Computed values

[r²SCAN+rVV10] free-standing (100) slab of polar orthorhombic (Pca21) HfO2 with 6 cation layers, c-axis polarization, 1 HF added to each side of the slab, in-plane cell area 25 Å² (remark: not checked against measurements; sensitive to the arrangement of H; the k-mesh can miss a band edge): electron affinity (from the bulk band edge, mean of both faces) = 3.09 eV
[r²SCAN+rVV10] unsupported 6-cation-layer Hf0.5Zr0.5O2 (100) slab cleaved from the antipolar Pbca phase, indices based on a 10.0 × 5.2 × 5.1 Å unit cell, layered Hf/Zr ordering, 3 adsorbed H2O per face, 27 Å² surface cell (remark: not checked against measurements; some molecules are loosely bound and turn easily; sensitive to the arrangement of H; the k-mesh can miss a band edge): electron affinity (from the bulk band edge, face with the higher vacuum level) = 3.39 eV, electron affinity (from the bulk band edge, face with the lower vacuum level) = 2.01 eV
[r²SCAN+rVV10] slab model of the orthorhombic Pbcn ZrO2 (011) surface (free-standing, 8 cation layers), planes indexed using lattice constants 5.0, 5.6, 5.2 Å, after adsorption of 3 H2O on each face of the 38 Å² cell (remark: not checked against measurements; the Pbcn crystal isn't quite a minimum; sensitive to the arrangement of H; the k-mesh can miss a band edge): electron affinity (from the bulk band edge, face with the higher vacuum level) = 1.80 eV, electron affinity (from the bulk band edge, face with the lower vacuum level) = 1.27 eV